Computed values

Formula & Space group & System & Functional & Electron effective mass m* [m₀] & lab value \\
\hline
Na$_2$CaSbH & P4/mmm & - & r2SCAN+rVV10 & 0.46 & - \\
lead bromide iodide (PbIBr) & Pnma & - & r2SCAN+rVV10 & 0.68 & - \\
ordered Hg$_{0.5}$Cd$_{0.5}$I$_2$ & Pban & - & r²SCAN & 0.28 & - \\
Zn$_2$SeCl$_2$ & I-4m2 & - & r2SCAN+rVV10 & 0.29 & - \\
BiInS2Cl2 & P21/m & - & r²SCAN & 0.40 & - \\
silver iodide (AgI) & P6$_3$/mmc & - & r2SCAN+D4 & 0.20 & AgI (phase not stated): electron mass 0.53 m_e (weighted average over directions) \\
In$_6$Te$_2$Se$_7$ & P31m & - & PBE & 0.12 & - \\
HfZr$_2$Cl$_6$ & Cm & - & r2SCAN+rVV10 & 0.80 & - \\
ZrIBr & C2/m & - & r2SCAN+rVV10 & 1.15 & - \\
Sb$_2$SiO$_5$ & Cmc2$_1$ & - & r²SCAN & 0.52 & - \\
RbCu$_3$S$_2$ & C2/m & - & r2SCAN+rVV10 & 0.31 & - \\
Föppl-structure lithium peroxide & - & - & r²SCAN & 0.93 & - \\
lutetium oxysulfide (Lu$_2$O$_2$S) & P-3m1 & - & r²SCAN & 0.66 & - \\
Cs3Mn2GeCl9 & P-3m1 & - & r2SCAN+rVV10 & 1.16 & - \\
indium monosulfide (InS) & I4/mmm & - & r2SCAN+rVV10 & 0.33 & InS (orthorhombic, Pnnm): electron mass 0.4 m_e \\
zinc indium selenide (ZnIn$_2$Se$_4$) & P2$_1$/m & - & r²SCAN & 0.14 & - \\
TlIn3Br4 & Pmm2 & - & r²SCAN & 0.26 & - \\
SrGa2O4 & Pnma & - & r²SCAN & 0.31 & - \\
LaCd$_2$SbO$_6$ & P-1 & - & r²SCAN & 0.31 & - \\
Tl$_2$SnP$_2$S$_6$ & P-3 & - & r²SCAN & 0.42 & - \\
NaNbN$_2$ & P6$_3$/mmc & - & r2SCAN+rVV10 & 0.68 & - \\
mercury(II) bromide iodide (HgIBr) & Pmmn & - & r2SCAN+rVV10 & 0.24 & - \\
MgSb$_2$O$_4$ & P4$_2$/mbc & - & r²SCAN & 1.02 & - \\
CaIn$_2$N$_2$ & P6$_3$/mmc & carriers: both & HSE06 with spin-orbit coupling where it matters & 0.16 & - \\
Ca3AsN & Pnma & carriers: both & HSE06 with spin-orbit coupling where it matters & 0.43 & - \\
In3AsSe3 & P63mc & - & r2SCAN+rVV10 & 0.16 & - \\
Cs2CuSbCl6 & Fm-3m & - & r2SCAN+rVV10 & 0.38 & - \\
CsCl-type cesium iodide & - & - & r2SCAN+rVV10 & 0.55 & electron mass 0.42 m_e (CsCl type, band mass, not polaron mass) \\
Tl2SiS3 & P-1 & - & r²SCAN & 0.56 & - \\
LiCa$_2$Ta$_3$O$_{10}$ & I-4m2 & - & r²SCAN & 0.45 & - \\
Te2BrCl & C2/m & - & r²SCAN & 0.35 & - \\
calcium monophosphide (CaP) & P-62m & - & r²SCAN & 0.34 & - \\